* bare θ-TaN(0001), ending in Ta, recoil ejection of N from the surface, kick along the outward normal to the N atom, which has 6 N-Ta bonds to the surface and lies 1.47 Å below the highest atom, 0.89 nm² cell at 0 K: r2SCAN molecular dynamics (remark: not checked against measurements; r2SCAN probably overstates the slab's magnetism; it probably has to squeeze past another atom; from the kinematics of one elastic head-on hit from behind, so not a sputtering threshold) minimum He ion energy to give the threshold recoil 15.7 eV, minimum Ne ion energy to give the threshold recoil 11.2 eV, minimum Ar ion energy to give the threshold recoil 14.1 eV, minimum Kr ion energy to give the threshold recoil 22.1 eV, minimum Xe ion energy to give the threshold recoil 31.1 eV, minimum electron energy to give the threshold recoil 65.1 keV
* S-modified Cu(111) (13.7 S nm⁻² added to the bare surface), recoil ejection of S from the surface, kick along the outward normal to the S atom, which has 4 S-Cu bonds to the surface and is outermost, 0.66 nm² cell at 0 K: r2SCAN molecular dynamics (remark: this method missed its lab check on differences between elements' cohesive energies; from the kinematics of one elastic head-on hit from behind, so not a sputtering threshold) minimum He ion energy to give the threshold recoil 18.5 eV, minimum Ne ion energy to give the threshold recoil 7.69 eV, minimum Ar ion energy to give the threshold recoil 7.39 eV, minimum Kr ion energy to give the threshold recoil 9.11 eV, minimum Xe ion energy to give the threshold recoil 11.6 eV, minimum electron energy to give the threshold recoil 97.3 keV